Calculated properties

aqueous [RuF(H2O)5]²⁺, octahedral, doublet / ωB97M-V/SMD//B3LYP-D4 with 12 explicit outer waters / total intrinsic atomic orbital charge on the outer waters: 0.78 e